Simulation summary

[r2SCAN meta-GGA] In5GaTe6, nanosheet: unit-cell edge length a = 4.293 Å, b lattice parameter = 11.36 Å, average distance from each atom to its closest neighbor = 2.764 Å, thickness excluding van der Waals radii = 5.633 Å, mean bond length at the Ga site for 4-fold coordination = 2.687 Å
[r2SCAN meta-GGA] alpha-GeTe (R3m), (11-20) surface, 8.4 Å film: ionization potential = 4.90 eV
[GGA-PBEsol] ZrTiCo2Sb2 (P-4m2, no. 115): hole effective mass (harmonic mean over directions) = 1.155 mₑ, energy of mixing ΔE_mix (reference states: TiCoSb and ZrCoSb, both in space group F-43m) = 17.94 meV per atom
[WC] Ba2CuO2Br (R-3m): calculated largest E_g near the Fermi energy = 2.314 eV, calculated energy of the lowest unoccupied state relative to the highest occupied state = 2.314 eV